## MgNi6Zn5 [Immm]
r²SCAN results
colour CIELAB (L*): 80
colour CIELAB (a*): 0.00
colour CIELAB (b*): 13
colour CIELAB (C*): 13

## tetragonal La$_2$ZnAl$_7$ [P-4m2]
r²SCAN results
colour CIELAB (L*): 82
colour CIELAB (a*): 2
colour CIELAB (b*): -2
colour CIELAB (C*): 3

## tetragonal Nb$_2$NiPd [P4/mmm]
r²SCAN results
colour CIELAB (L*): 82
colour CIELAB (a*): 4
colour CIELAB (b*): 8
colour CIELAB (C*): 9

## orthorhombic V$_6$Mo$_5$Ru [Immm]
r²SCAN results
colour CIELAB (L*): 82
colour CIELAB (a*): 0.00
colour CIELAB (b*): 4
colour CIELAB (C*): 4

## tetragonal La$_2$Ni$_2$In [P4/mbm]
r²SCAN results
colour CIELAB (L*): 80
colour CIELAB (a*): 0.00
colour CIELAB (b*): 1
colour CIELAB (C*): 1

## cubic Ba$_2$ScSnO$_6$ [Fm-3m]
r²SCAN results
colour CIELAB (L*): 29
colour CIELAB (a*): -4
colour CIELAB (b*): -10
colour CIELAB (C*): 11

## Ca3Au2Zn2P4 [P-3m1]
r²SCAN results
colour CIELAB (L*): 71
colour CIELAB (a*): -4
colour CIELAB (b*): 0.00
colour CIELAB (C*): 4

## hexagonal Mg$_3$RhIn$_3$Ge$_2$ [P-62m]
r²SCAN results
colour CIELAB (L*): 81
colour CIELAB (a*): 2
colour CIELAB (b*): -1
colour CIELAB (C*): 2

## Zr2FeCo [P4/mmm]
r²SCAN results
colour CIELAB (L*): 77
colour CIELAB (a*): 1
colour CIELAB (b*): 2
colour CIELAB (C*): 3

## hexagonal Mg$_{14}$ZrSn [P-6m2]
r²SCAN results
colour CIELAB (L*): 89
colour CIELAB (a*): 2
colour CIELAB (b*): -1
colour CIELAB (C*): 2

## LaRh2Sn [R-3m]
r²SCAN results
colour CIELAB (L*): 79
colour CIELAB (a*): -2
colour CIELAB (b*): 2
colour CIELAB (C*): 3

## tetragonal TaPd$_5$Cu$_2$ [I4/mmm]
r²SCAN results
colour CIELAB (L*): 82
colour CIELAB (a*): -1
colour CIELAB (b*): 1
colour CIELAB (C*): 1

## ScZr2As3 [C2/m]
r²SCAN results
colour CIELAB (L*): 68
colour CIELAB (a*): 0.00
colour CIELAB (b*): -5
colour CIELAB (C*): 5

## hexagonal TiAuIn [P6$_3$/mmc]
r²SCAN results
colour CIELAB (L*): 72
colour CIELAB (a*): 1
colour CIELAB (b*): -1
colour CIELAB (C*): 1

## tetragonal V$_2$RuB$_2$ [P4/mbm]
r²SCAN results
colour CIELAB (L*): 78
colour CIELAB (a*): 1
colour CIELAB (b*): -4
colour CIELAB (C*): 4

## monoclinic Zr$_4$PTe$_4$ [C2/m]
r2SCAN+rVV10 results
colour CIELAB (L*): 74
colour CIELAB (a*): -1
colour CIELAB (b*): 7
colour CIELAB (C*): 7